HSE06 gives interstitial H near the interface of SiO2 on GaN(1-100) (5.7 Å into the GaN from interface 1, bonded to 1 Ga + 1 N at charge +1, bonded to 3 Ga at charge -1) (remark: one site in one model; one charge is only metastable; the H stays a proton, with its electrons on the stack's own atoms; this method missed its lab check) a transition level above valence band of GaN (+1/0) of 3.35 eV, a transition level below conduction band of GaN (+1/0) of -0.14 eV, a transition level above valence band of amorphous SiO2 (+1/0) of 4.24 eV and a transition level below conduction band of amorphous SiO2 (+1/0) of 3.23 eV.